First-principles data

| compound | space group | case | theory | remark | result |
|---|---|---|---|---|---|
| monoclinic HfO2 | P21/c | Sc incorporated on the Hf sublattice complexed with Sc incorporated on the Hf sublattice, charge -1, spin 1/2, about C1 symmetry, nucleus: O with 2 Hf at 2.02 to 2.11 Å and 1 Sc at 2.06 Å, 2.77 Å from the atom with the most spin | PBEsol on HSE06 geometries | this charge is never the stable one | ¹⁷O A_iso -5.16 MHz; anisotropic part b of the ¹⁷O hyperfine interaction (A∥ = a_iso + 2b) -9.33 MHz; CQ(¹⁷O) 0.91 MHz; net spin within the atom's Voronoi cell 0.060 electrons |
| α-Al2O3 | - | N incorporated on the O sublattice complexed with Cu in an interstitial position, charge +1, spin 1/2, about C1 symmetry, nucleus: O with 4 Al at 1.92 to 2.09 Å and 1 Cu at 2.04 Å, 2.04 Å from the atom with the most spin, mean of 2 alike | r²SCAN on HSE06 geometries | in a test radical the isotropic part was over 25% off the all-electron value | ¹⁷O A_iso -17.0 MHz; anisotropic part b of the ¹⁷O hyperfine interaction (A∥ = a_iso + 2b) -6.73 MHz |